DFT results

Formula & Case & Functional & Remark & Bader charge on the attacked B atom [e] & q$_{Bader}$(leaving C) [e] \\
\hline
amorphous SiBCN (hydrogen content 8 at.%, cell composition Si$_{28}$B$_{24}$N$_{54}$C$_8$H$_{10}$) & reaction B-C + HBr → B-Br + H-C of one molecule with one B-C bond, at one 1.57 Å bond picked as typical, with the attacked B bonded to 2 N and 1 C, and the leaving C to 2 B and 2 Si at angles of 108°, 113° and 114° to the bond, before the molecule comes & r2SCAN+rVV10 & the glass is a bond-switching model & 2.14 & -2.72 \\